Calculated properties

A surface Ta atom (bonded to 10 Ta, and to B of the adsorbate; level with the adsorbate-free surface's top heavy atom) beside the adsorbed product of the step BCl3 → BCl2* + Cl* on bare Ta(110) surface (0.81 nm⁻² coverage) was studied in r²SCAN ΔSCF on r²SCAN+rVV10 geometries (remark: its lab check passed, but had no case like this; the product may have lower forms), where its binding energy of the Ta 4f7/2 photoemission line (zero at the Fermi level, calibrated using one measured line) equals 21.96 eV, its Ta 4f7/2 binding energy shift relative to the substrate peak equals 0.39 eV, its initial-state component of the Ta 4f7/2 binding energy shift with respect to the substrate line equals 0.42 eV and its final-state contribution to the Ta 4f7/2 core-level shift relative to the substrate peak equals -0.03 eV.